Computed values

* Ag on the Al site at the (101)[010] symmetric tilt grain boundary in θ-CuAl₂, replacing aluminum 1.6 Å from the grain-boundary plane, one solute atom for every 0.92 nm²: r²SCAN (remark: not checked against measurements; a lower structure of the clean boundary exists) energy of the segregated solute minus that of the solute on a substitutional site in bulk CuAl₂ -0.24 eV